LDA predicts that MoFeGa (space group No. 107) (remark: doubtful) has an electronic density of states near the Fermi level (within about 0.2 eV) of 0.745 states/eV per atom and a ⟨v$_{F}$⟩ of 2.999 10⁵ m/s.

PBEsol predicts that Ba2YZrO6 (space group C2/m) (at 20 GPa) (remark: doubtful: the average over energy may be far from the value at the Fermi level itself, and can even change the other way) has an electronic density of states near the Fermi level (within about 0.2 eV) of 0.995 states/eV per atom.

PBEsol gives MgIn$_{2}$HfO$_{6}$ (space group No. 148) (lattice parameters set to MgLa$_{2}$HfO$_{6}$ values) a G$_{VRH}$ of 55.72 GPa, a Young's modulus E in the Hill approximation of 140.5 GPa, an elastic stiffness coefficient c$_{11}$ of 204.1 GPa, an elastic stiffness coefficient c$_{12}$ of 85.83 GPa and an elastic stiffness coefficient c$_{13}$ of 43.65 GPa.

LDA predicts that AgCuIn$_{2}$ (space group No. 187) has an electronic density of states near the Fermi level (within about 0.2 eV) of 0.337 states/eV per atom.